At the TASK level, molybdenum on the aluminum site near the a-Al2O3/1L-MoS2 interface (within a-Al2O3, 2.9 Å beyond interface 1, first shell of 4 O) (remark: one site in one model; not converged with the cell's size; the same calculation in HSE06 missed its lab check) shows a transition level above valence band of monolayer MoS2 (+2/+1) of 1.40 eV.